Computed values

r2SCAN+rVV10 run on bare bixbyite Sc2O3(111) surface, reaction Sc* + NbCl5(g) → [1 Nb in Sc's place, with 2 Cl adsorbed]* + ScCl3(g) at a top Sc atom (originally bonded to 5 O), 1.67 nm² supercell (remark: not checked against measurements) finished: reaction energy of the conversion = -3.33 eV
rev-vdW-DF2//r2SCAN+rVV10 run on bare rutile SnO2(110), reaction Sn* + 2 Al(C2H5)3(g) → [2 Al in Sn's place, with 2 C2H5 adsorbed]* + Sn(C2H5)4(g) at a top Sn atom (originally bonded to 5 O), 1.29 nm² cell (remark: not checked against measurements; a state may be metastable; sensitive to the slab's thickness) finished: reaction energy of the conversion = -8.00 eV